Simulation summary

- Au [Fm-3m, no. 225], uniaxial strain ε = +1% along [110]: r²SCAN density of states within about 0.2 eV of the Fermi energy 0.270 states/eV per atom, mean Fermi velocity ⟨vF⟩ 14.26 10⁵ m/s, direction-averaged Drude plasma frequency 9.140 eV, orientationally averaged ρλ figure of merit 8.521 10⁻¹⁶ Ω m², strain energy 0.350 meV/atom, uniaxial tensile stress (negative in compression) 0.662 GPa; vs experimental value: unstrained Au (Fm-3m): plasma energy = 8.7 eV
- Ti6In2N [P4/mmm, no. 123]: HSE06 density of states within about 0.2 eV of the Fermi energy 0.786 states/eV per atom
- V [P6/mmm, no. 191]: MS2 density of states within about 0.2 eV of the Fermi energy 1.189 states/eV per atom, mean Fermi velocity ⟨vF⟩ 3.389 10⁵ m/s
- Nb2VC3 [P-3m1, no. 164]: PBEsol density of states within about 0.2 eV of the Fermi energy 0.417 states/eV per atom, GH 208.9 GPa, Hill-averaged Young's modulus 514.1 GPa, C11 585.7 GPa, C12 162.2 GPa, C13 208.1 GPa
- Mo3AlGa2Sb3 [Fmm2], -2.4% biaxial strain in the (100) plane: r2SCAN+SOC density of states within about 0.2 eV of the Fermi energy 0.096 states/eV per atom, strain energy 25.12 meV/atom, mean in-plane stress (negative in compression) -10.41 GPa
- GaB4P5 [R3m, no. 160]: TM density of states within about 0.2 eV of the Fermi energy 0.108 states/eV per atom
- SrPt3In2 [P6/mmm]: r²SCAN density of states within about 0.2 eV of the Fermi energy 0.267 states/eV per atom
- MgIn8 [I4/mmm, no. 139]: WC (remark: doubtful) density of states within about 0.2 eV of the Fermi energy 0.398 states/eV per atom
- CsKIn2Pb2 [P4mm], +1.12% shear strain between [100] and [001]: SOGGA (remark: doubtful) density of states within about 0.2 eV of the Fermi energy 0.163 states/eV per atom
- beta-MoGe2 [I4/mmm, no. 139], uniaxial strain ε = -0.8% along [001]: HSE06 density of states within about 0.2 eV of the Fermi energy 0.062 states/eV per atom, strain energy 1.133 meV/atom, uniaxial tensile stress (negative in compression) -3.116 GPa
- AgCu2I4 [P-42m, no. 111], (001) biaxial strain, ε = -1.2%: PBEsol+D3(BJ) (remark: doubtful: the average over energy may be far from the value at the Fermi level itself, and can even change the other way) density of states within about 0.2 eV of the Fermi energy 0.806 states/eV per atom
- AlRuGa [Pmmm, no. 47]: LDA (VWN) density of states within about 0.2 eV of the Fermi energy 0.361 states/eV per atom, mean Fermi velocity ⟨vF⟩ 8.164 10⁵ m/s